PET-OMat-S (machine-learned potential) predicts that Co2Pd2Mn (R3m) (-1.2% biaxial strain in the (0001) plane) has an energy relative to the unstrained cell of 3.528 meV/atom and a mean in-plane stress, positive in tension of -3.457 GPa.